First-principles data

formula  symmetry  method  result  lab value
tetragonal YV2Al4  I4/mmm, #139  DFT (r2SCAN)  logarithmic volume derivative of the magnetic moment 1.73; modulus of hydrostatic compression 102 GPa  -
monoclinic SiTe2  P21/c, #14  r²SCAN+rVV10  E_above_hull 0.0 meV/atom; crystal binding energy relative to isolated atoms 3.36 eV per atom; crystallographic density Dx 4.79 g/cm^3; energy of formation including the spin-orbit interaction -0.075 eV per atom  SiTe2 (CdI2 type, P-3m1): density 4.39 g/cm³ (pycnometry)
orthorhombic Sc2HfP  Cmcm, #63  DFT (r2SCAN)  R at λ = 450 nm 41 %; R at λ = 550 nm 51 %; R at λ = 633 nm 50 %; R at λ = 650 nm 49 %  -
CaTcO3  Pnma  r²SCAN shifted to the HSE06 gap  n(0) 2.49; high-frequency dielectric constant 6.18; real part of the complex refractive index at 589 nm 2.70; Δn(λ → ∞) 0.046; birefringence at a wavelength of 589 nm 0.067; direct optical absorption onset E_onset at 1 μm⁻¹ 2.78 eV  -